DFT results

When hexagonal PdScSn [P-62m] (+2% uniaxial strain along [0001]) is calculated with LAK, the theoretical bandgap energy is 0.00 eV. We ran hybrid DFT (HSE06) on Rb2GeClBr5 [I4mm] (+1.6% biaxial strain in the (001) plane) and found that its theoretical bandgap energy is 2.24 eV.